Simulation summary

formula & case & theory & remark & result \\
\hline
free-standing HfO$_2$ slab (parent phase: polar orthorhombic Pca21, orientation: (011), cation layers: 8) & polarization along c, fluorine substituted for oxygen 2:1 on both surfaces, 2 O replaced per surface per 37 Å² cell & r2SCAN+rVV10 & not checked against measurements; includes the effect of the field from its faces' net charge & area-normalized excess energy ΔE/2A (average of both faces, relative to the crystal and free HF and H$_2$O at 0 K) -0.053 J m⁻²; E$_{rel}$ w.r.t. bulk monoclinic P21/c, HF(g) and H$_2$O(g) at 0 K 29.5 meV per cation \\
unsupported 5-cation-layer ZrO$_2$ (101) slab cleaved from the centrosymmetric orthorhombic Pbcn phase & clean slab, indexed to a 5.0 × 5.6 × 5.2 Å bulk cell & r2SCAN+rVV10 & not checked against measurements; the Pbcn crystal isn't quite a minimum; the film left that phase as it relaxed, and what it became depends on the search & surface excess energy per unit area relative to the parent crystal, averaged over both sides 1.686 J m⁻²; ΔE$_{tot}$ w.r.t. the bulk P21/c phase 996.1 meV per cation; magnitude of the vacuum-level step across the film 0.94 eV \\
free-standing Hf$_{0.5}$Zr$_{0.5}$O$_2$ slab (parent phase: polar orthorhombic Pca21, orientation: (001), cation layers: 6) & polar axis ∥ c, alternating Hf/Zr planes, 2 HCl added per face per 26 Å², +/− faces from as-cut P & PBEsol on r2SCAN+rVV10 geometries & not checked against measurements; the film left that phase as it relaxed, and what it became depends on the search & slab energy in excess of the bulk crystal and free HCl at 0 K, divided by the total area of both surfaces -0.199 J m⁻²; relative energy ΔE taking the bulk m-phase (P21/c) and isolated HCl at 0 K as zero 1.2 meV per cation \\